HSE06 on r²SCAN geometries gives an O atom (bonded to 1 In and 3 Ga; 3.56 Å from the defect) at interstitial H (charge +1; as a hydroxyl; nearest metals Ga at 2.4 Å, In at 2.4 Å, In at 2.7 Å, Zn at 2.8 Å and Zn at 3.0 Å) in a-InGaZnO (In:Ga:Zn = 2:1:2) (remark: such values missed their lab check; a learned potential made the glass) a quadrupole coupling C_Q of ¹⁷O of 3.18 MHz.